- amorphous In-Ga oxide (In:Ga = 1:2), O atom (neighbours Ga at 1.84 Å (which has 4 O), Ga at 2.08 Å (5 O), In at 2.11 Å (6 O)), defect-free, quenched sample 7, 1 eV broadening, energy scale calibrated to ZnO's measured peak: r²SCAN with half a core hole (remark: such values missed their lab check; a learned potential made the glass) onset energy of the oxygen K-edge NEXAFS spectrum at the 0.25 Mb level 531.94 eV, O K-edge absorption centroid position in the 528–548 eV window 538.70 eV, O K-edge XANES peak energy (peak 1 of 3) 535.3 eV, energy position of oxygen K-edge XANES peak 2 of 3 539.1 eV, O K-edge absorption peak energy (3rd of 3 peaks) 540.9 eV
- polar orthorhombic (Pca21) ZrO2 with uncompensated vacancies on 1.56% of the O sites, clamped to the polar phase's (001) plane at 0% biaxial strain, in its own lowest orientation, Zr32O63 cell: r²SCAN (remark: not checked against measurements) shortest lattice parameter of the pseudocubic cell 5.073 Å, intermediate edge length of the pseudocubic cell 5.089 Å, pseudocubic long-axis length 5.284 Å
- Mo(C6H6)2 adsorbed on bare Mo(110), coverage 0.89 per nm², intact: r²SCAN+rVV10 (remark: partly dissociated, with a bond stretched by over 18%) net atoms-in-molecules (Bader) charge on the adsorbate -2.08 e, ΔWF on adsorption -1.24 eV
- wurtzite Zn$_{0.67}$Mg$_{0.33}$O doped with Na on 8.33% of cation sites and charge-compensated by vacancies on 4.17% of the O sites, cell and ions relaxed to zero stress, single Zn$_{28}$Mg$_{16}$Na$_{4}$O$_{46}$ SQS cell: r²SCAN (remark: not checked against measurements) ε$_{11}$^S (static, ⊥ c) 7.32, ε$_{33}$^S (static) 8.25
- Zn/Sn co-doped zinc-blende AlN (25% Zn and 25% Sn, as fractions of cation sites), cell and ions relaxed to zero stress, single Al$_{24}$Zn$_{12}$Sn$_{12}$N$_{48}$ SQS cell: HSE06 on r²SCAN+rVV10 geometries (remark: this method missed its lab check) calculated energy band gap (counting any defect levels) 1.79 eV
- aqueous cleavage of the Ge-Si bond of Ge(OH)-Si at a corner of a ten-atom cage cut from silicon and capped with H, as on a (111) face, with Si elsewhere (a cluster model of SiGe) by OH⁻, associative attack at 1 molar etchant, with 3 more water molecules included explicitly: PBE0-D3(BJ)/SMD//B3LYP-D4 (remark: this method missed its lab check; ωB97M-V's barriers for Ge and SiGe are far above those from measured etch rates) Gibbs energy of activation at 25 °C taken as the largest increase from the reactants or any preceding minimum 95.9 kJ/mol, log10 of the Eyring rate constant per bond (s⁻¹) at 25 °C and 1 M etchant -4.0
- non-crystalline In-Ga oxide of metal composition In:Ga = 2:1, Ga atom (bonded to 4 O; 3.32 Å from the defect) at an O vacancy holding one H (charge +1; as H on metal; the missing O was bonded to 4 In; nearest metals In at 2.1 Å, In at 2.1 Å, In at 2.4 Å, In at 2.5 Å and Ga at 3.4 Å): LAK on r²SCAN geometries (remark: such values missed their lab check; a learned potential made the glass) ⁷¹Ga quadrupolar coupling constant C_Q 24.1 MHz
- non-crystalline In-Ga oxide of metal composition In:Ga = 1:5, O atom (bonded to 3 Ga; 3.08 Å from the defect) at an O vacancy (charge 0; the missing O was bonded to 1 In and 2 Ga; nearest metals In at 1.4 Å, Ga at 1.5 Å, Ga at 2.5 Å, In at 3.4 Å and Ga at 3.6 Å): HSE06 on r²SCAN geometries (remark: such values missed their lab check; a learned potential made the glass) C_Q (e²qQ/h) of ¹⁷O 6.33 MHz
- H-passivated 2×1 Si(100) surface with each dimer atom capped by a single H, one impact of a neutral 25 eV Kr atom, normal incidence, impact parameter 1.92 Å to Si (1.2 Å below the top) and 0.14 Å to another Si (2.5 Å below the top), slab at 0 K, depths below the host's highest atom, negative above it: r²SCAN molecular dynamics (remark: one trajectory, not a mean) slab KE at t = 56.2 fs 4.27 eV, slab KE at t = 58.4 fs 5.39 eV, slab KE at t = 137.7 fs 4.54 eV, slab KE at t = 256.5 fs 5.15 eV, slab KE at t = 412.7 fs 4.59 eV, slab KE at t = 538.1 fs 3.43 eV
- perovskite KTaO3 with 2 Nb for Ta in 8 formula units, one quasi-random cell, stress-free, space group Cm, pseudocubic axes a ≤ b ≤ c, single domain at 0 K and fixed strain: r²SCAN+rVV10 with PBEsol's Born charges and ε∞ (remark: this method missed its lab check; functionals disagree over twofold along one direction; functionals disagree on how polar it is; the cell is polar, so this may be a frozen ferroelectric's response; the soft mode is very sensitive to the pseudopotentials) average static permittivity ⟨ε$_{s}$⟩ 217, ε$_{a}$(0) 249, static permittivity ε$_{b}$ 249, static relative permittivity along the c axis 153
- ferroelectric orthorhombic hafnium oxide, La–N defect pair (La$_{\mathrm{Hf}}$–N$_{\mathrm{O}}$), charge +1, at a 3-fold site of O, C1 symmetry, atom: the defect's N, with 1 O, 3 Hf and 1 La as neighbours: r²SCAN largest principal self-force constant with all other atoms frozen 31.3 eV/Å², intermediate principal value of the onsite force-constant tensor Φ$_{ii}$ (all other atoms clamped) 19.0 eV/Å², on-site force constant along the softest direction (all other atoms fixed) 6.26 eV/Å²
- silicon carbodiimide nitride in Aea2, Re on the Si site: G0W0 from r²SCAN + r²SCAN relaxation energies (remark: spin-orbit coupling matters here, and is left out; less sure for a partly filled d or f shell; the host's gap may be too narrow; not converged with the cell's size; not checked against measurements) transition level ε(0/−) measured from the VBM 4.61 eV
- unsupported w-ZnO(0001) film (P6_3mc, 6 cation layers), 2×2 slab, positive and negative faces covered with OH⁻ and H⁺, respectively, at 3 per 36 Å² each: r²SCAN on r²SCAN+rVV10 geometries (remark: not checked against measurements; unsure, as the film's gap is nearly or fully closed in r2SCAN+rVV10; sensitive to the arrangement of H) E$_{vac}$(P+ face) − E$_{vac}$(P− face) 2.24 eV
- the reaction SiH2Cl2* → SiH2Cl* + Cl* on Si-terminated CoSi2(111) precovered with 3.4 (EtCp) per nm², 1.49 nm² cell: harmonic transition-state theory on r²SCAN+rVV10//rev-vdW-DF2 (remark: the same calculation in rev-vdW-DF2 missed its lab check on clean surfaces' barriers; the layer has a lower arrangement that the search missed; only an estimate, as no saddle converged) lg(k$_{fwd}$/s⁻¹) at 200 °C -7.9, lg(k$_{fwd}$/s⁻¹) at 300 °C -4.3, lg(k$_{fwd}$/s⁻¹) at 400 °C -1.7, common logarithm of the reaction probability per surface collision from the gas phase at 300 °C, layer blocking not included -16.9
- beta-Ga2O3 in C2/m, Na on Ga's site, octahedral Ga site, neutral, 1e20 defects/cm³: HSE06 (partly with r²SCAN force constants) + T-matrix and Boltzmann transport (remark: the same calculation in r2SCAN missed its lab check; the longest shear waves are probably too slow; rough, as an atom is too loosely held to be harmonic) average phonon-defect relaxation rate 1/τ at 1 THz, force-constant change only 15 ns⁻¹
- metal-insulator-metal stack (monoclinic HfO$_{2}$(001), Ti$_{3}$AlC(001) electrodes), Hf atom (bonded to 7 O at 2.02 to 2.32 Å; bonded to the added O; 3.0 Å into the monoclinic HfO2(001) from the electrode's outer plane) at interstitial O (1.9 Å into the monoclinic HfO2(001) from the electrode's outer plane) in a stack: r²SCAN ΔSCF (remark: atoms' shifts narrowly missed their lab check; one small model of the interface; the stack's own moments are left out; a final state screened by an electron from the metal, up to 1 eV under the poorly screened one; the oxide's binding energies are probably too high) offset of the solid's Fermi-referenced Hf 4f binding energy from the vacuum-referenced Hf 4f ionization energy of gaseous HfF$_{4}$ -8.21 eV
- decomposition of Rh(CH$_{2}$CHCH$_{2}$)(CO)$_{2}$* to Rh(CH$_{2}$CHCH$_{2}$)(CO)* + CO* on CH$_{2}$CHCH$_{2}$-covered Al/Rh-terminated RhAl(110) at 2.0 CH$_{2}$CHCH$_{2}$/nm², periodic surface cell of 1.01 square nanometres: optB88-vdW//rev-vdW-DF2 (remark: the same calculation in rev-vdW-DF2 missed its lab check on clean surfaces' barriers) forward barrier E$_{a}$,fwd, referenced to the adsorbed reactant 0.28 eV, E$_{a}$,app (from the gas-phase reactant) -2.51 eV, transition-state energy relative to that on the clean surface, both referenced to the gas phase 0.12 eV
- •Ge≡Si3 dangling-bond center close to the SiO$_{2}$/relaxed Si$_{0.75}$Ge$_{0.25}$(001) interface, 0.5 Å into the Si0.75Ge0.25 from interface 2, total charge 0, reaction: Ge• + HF → Ge-F + H: RPBE (remark: one path at one site in one model; not checked against measurements) E$_{a}$,fwd 2.06 eV, activation energy of the reverse reaction 0.26 eV, ΔE$_{rxn}$ 1.80 eV
- post-reaction complex of the gas-phase protolysis Ta(CH$_{3}$O)$_{5}$ + HCOOH → Ta(CH$_{3}$O)$_{4}$(HCOO) + CH$_{3}$OH, singlet state: r²SCAN-D4//ωB97X-D3(BJ) (remark: not checked against measurements) H − H(separated reactants) at 298 K -117.3 kJ/mol
- HZO in Pc, Al–Ta defect pair (Al$_{\mathrm{Zr}}$–Ta$_{\mathrm{Hf}}$), polar orthorhombic phase, Hf and Zr in alternate (001) planes, charge 0, atom: Al with 6 O at 1.90 to 2.10 Å, part of the defect: r²SCAN QTAIM atomic charge of Al in the ground state 2.52 e
- surface step Pt(CH$_{3}$)$_{2}$(CO)$_{2}$* + H* → Pt(CH$_{3}$)(CO)$_{2}$* + CH$_{4}$* on the (111) face of platinum: r²SCAN+rVV10//rev-vdW-DF2 (remark: the same calculation in rev-vdW-DF2 missed its lab check) reaction barrier referenced to the separately adsorbed reactants 0.89 eV
- tantalum arsenide in I4$_{1}$md, suspended (001)-oriented film, 0.59 nm in thickness,, 4 atomic layers thick, inequivalent surfaces, Ta-terminated top covered by an ordered hydrogen overlayer at 8.4 atoms nm⁻²: r²SCAN (remark: magnetic here, unlike the bulk, perhaps spuriously; functionals differ widely on its moments) maximum magnetic moment per atomic site 0.34 μ_B, minimum atomic magnetic moment m$_{min}$ (negative when opposite to the largest moment) -0.01 μ_B, sum of local magnetic moments per 5-atom cell 0.40 μ_B
- zinc-blende silicon carbide, Si self-interstitial, total magnetic moment 0 μB for q = +4 and 1 μB for q = +3: r²SCAN (remark: depends on the cell's size; such energies were too low in their lab check) E$_{em}$ for electron capture at q = +4 (vertical, if radiative) 0.62 eV, vertical excitation energy from the defect level to the CBM, initial charge state +3 0.88 eV, E$_{em}$^vert (h⁺ capture, initial q = +3) 0.84 eV, vertical optical ionization energy, hole to the valence band, initial charge state +4 1.11 eV
- the aqueous cleavage of the Si-O bond of Si(GeH3)3-OH (a cluster model of SiGe) by HF, 3 further explicit waters, etchant at 1 mol/L, associative path: r²SCAN-D4/SMD//B3LYP-D4 (remark: this method missed its lab check) Gibbs energy of activation at 25 °C taken as the largest increase from the reactants or any preceding minimum 54.8 kJ/mol, log10 of the Eyring rate constant per bond (s⁻¹) at 25 °C and 1 M etchant 3.2
- CoSi$_{2}$(001)/Pca2_1-Hf$_{0.5}$Zr$_{0.5}$O$_{2}$(001)/CoSi$_{2}$(001) junction in short circuit with Si termination of both electrodes, 8 cation planes thick, ordered alloy, fluorite-type CoSi2 strained to fit the film, abrupt single-domain model, polarization counted from cubic fluorite, with 1/2 H added for each outermost cation at its top interface, polarized away from the top interface: PBEsol on r²SCAN+rVV10 geometries (remark: the same calculation in HSE06 missed its lab check; the electrode is strained by up to 5.1%) electron Schottky barrier height with polarization pointing away from the interface 1.13 eV, electron Schottky barrier height with polarization pointing toward the interface 1.29 eV, hole Schottky barrier height with polarization pointing away from the interface 2.88 eV, depth of the valence-band maximum below the electrode Fermi level (P toward the interface) 2.72 eV
- N$_{2}$H$_{4}$* → NH$_{2}$NH* + H* on Rh(111) precovered with 1.3 hfac nm⁻², 1.57 nm² cell, hfac: hexafluoroacetylacetonate: RPBE//rev-vdW-DF2 (remark: the clean surface's cell may differ in width) transition-state energy relative to that on the clean surface, both referenced to the gas phase -0.22 eV
- 2H-molybdenum ditelluride in P6$_{3}$/mmc, interstitial Pd atom: DD-RSH-CAM d$_{min}$(Pd–Te), q = 0 2.52 Å
- amorphous Ga-Zn oxide (Ga:Zn = 2:1), Ga atom (bonded to 4 O at 1.82 to 1.86 Å) (the 4th highest in coupling of 4 such), defect-free, quenched sample 8: HSE06 on r²SCAN geometries (remark: such values missed their lab check; a learned potential made the glass) ⁷¹Ga quadrupolar coupling constant C_Q -15.4 MHz
- amorphous indium gallium zinc oxide with an atomic ratio of In:Ga:Zn = 2:3:1, O atom (neighbours Zn at 1.91 Å (which has 4 O), In at 2.09 Å (5 O), In at 2.11 Å (5 O); 2.46 Å from the defect) at an O vacancy (charge 0; the missing O was bonded to 2 In and 1 Ga; nearest metals Ga at 1.5 Å, In at 1.7 Å, In at 2.5 Å, Ga at 2.8 Å and Zn at 3.1 Å), 1 eV line broadening, absolute energy scale set by the measured peak of ZnO: r²SCAN with a full core hole (remark: not checked against measurements; a learned potential made the glass) oxygen K-edge photoabsorption cross section at peak 1 of 5 1.10 Mb, O K-edge XANES peak height (absolute cross section, 2nd of 5 peaks) 0.66 Mb, O K-edge NEXAFS cross section at the 3rd of 5 maxima 0.52 Mb, absolute height of the 4th of 5 oxygen K-edge XAS peaks 0.41 Mb, absolute height of the 5th of 5 oxygen K-edge XAS peaks 0.50 Mb
- interstitial H in non-crystalline In-Si oxide of metal ratio In:Si = 14:1, independent structural model 3 with 152 atoms: r²SCAN (remark: a learned potential made the glass; the activation energy is too high, to judge by measurements on In-Ga-Zn oxides) macroscopic migration barrier, highest saddle on the easiest long-range path minus deepest-site energy, q = +1 1.31 eV
- breaking of the Si-N bond in a cluster model of SiCN, Si(OH)$_{3}$-N(CH$_{3}$)SiH$_{3}$, on reaction with H$_{3}$PO$_{4}$ in the aqueous phase, associative attack at 1 molar etchant, with 3 more water molecules included explicitly: r²SCAN-D4/SMD//B3LYP-D4 (remark: this method missed its lab check) free energy of the pre-reaction complex with respect to the isolated reactants at 25 °C 0.7 kJ/mol, Gibbs free energy change at 25 °C from the separated reactants to transition state 1 (Si-O bond-forming step) 26.7 kJ/mol, Gibbs free energy change for forming the intermediate adduct from the separated reactants at 25 °C -4.0 kJ/mol, Gibbs free energy of the product complex relative to the separated reactants at 25 °C -62.8 kJ/mol
- non-crystalline Ga-Zn oxide of metal composition Ga:Zn = 1:1, Zn atom (bonded to 4 O; 3.87 Å from the defect) at an O vacancy (charge 0; the missing O was bonded to 2 Ga and 1 Zn; nearest metals Ga at 1.5 Å, Ga at 1.7 Å, Zn at 2.5 Å, Ga at 3.5 Å and Ga at 3.8 Å): r²SCAN (remark: such values missed their lab check; a learned potential made the glass) nuclear quadrupole coupling constant C_Q of ⁶⁷Zn 26.0 MHz, η$_{Q}$ 0.56